Calculated properties

| Crystal | Space group | Method | Remark | Heat of formation [eV per atom] | experiment |
|---|---|---|---|---|---|
| ordered Ti$_{0.25}$Zr$_{0.75}$S$_{1.25}$Se$_{0.75}$ | #156 | HSE06 hybrid DFT | doubtful: it includes the strain energy of another functional's geometry | -1.57 | - |
| Zr2AlIn | I4/mmm | r2SCAN meta-GGA | - | -0.45 | - |
| C1 Hf2 N1 | #129 | DFT-LDA | - | -1.67 | - |
| F1 H1 La2 Se2 | #187 | r2SCAN meta-GGA | - | -2.55 | - |
| IrZnGa | P-62m | r2SCAN meta-GGA | - | -0.33 | - |
| Ir1 Sr2 Zn1 | #160 | r2SCAN meta-GGA | - | -0.35 | - |
| Si3C2Ge | Imm2 | r2SCAN meta-GGA | - | 0.09 | - |
| Au1 Cu2 Nb3 Zn6 | #65 | MACE-MPA-0 (machine-learned potential) | - | -0.13 | - |
| AlSb | P63/mmc | RPA@r2SCAN | - | -0.07 | AlSb (sphalerite, F-43m): formation enthalpy = -12.44 kcal/mol (298 K, extrapolated from 800 K with constant ΔCp, solid-electrolyte emf) |
| Be2 Cd1 S1 Se2 | #36 | DFT (PBEsol) | - | -0.77 | - |
| Br2 Cl1 F6 K3 | #12 | DFT-LDA | doubtful: it includes the strain energy of another functional's geometry | -1.97 | - |
| Ru1 Si1 V1 | #107 | DFT (PBEsol) | - | -0.53 | - |